DFT results

At the rev-vdW-DF2 level, Mo(NH)(CO)₃ adsorbed on the Mo/N-terminated (001) surface of β-Mo₂N shows a minimum bond length from adsorbed-species molybdenum to surface nitrogen of 2.16 Å, a shortest bond between an Mo atom of the adsorbate and an Mo atom of the surface of 2.63 Å, a minimum bond length from adsorbed-species carbon to surface molybdenum of 2.10 Å, a minimum bond length from adsorbed-species oxygen to surface molybdenum of 2.18 Å, a minimum bond length from adsorbed-species nitrogen to surface molybdenum of 2.11 Å and a d_max(Mo-C) within the adsorbate of 2.21 Å.
At the r2SCAN+rVV10 level, MoCl₅(ads) on β-Si₃N₄(0001), surface termination 6.0 NH₂/nm² + 6.0 NH/nm² (coverage 0.67 per nm², intact) (remark: the gap nearly closes, so it's sensitive to the cell and method) shows a min. d(Mo–N), adsorbate Mo to surface N of 2.35 Å, a closest H···Cl hydrogen-bonding contact, surface N-H as donor of 2.37 Å and a largest Mo-Cl bond length change upon adsorption of 0.145 Å.
According to r2SCAN+rVV10, MoO2Cl2 adsorbed on Si(100)-(2×1), with one NH2 and one H on each dimer, and every NH2 on the same side of the row (coverage 0.85 per nm², intact) (remark: at best metastable, as a reacted form is lower in r2SCAN+rVV10) has a min. d(Mo–N), adsorbate Mo to surface N of 2.35 Å, a largest Mo-Cl bond length change upon adsorption of 0.173 Å and a largest Mo-O bond length change upon adsorption of 0.034 Å.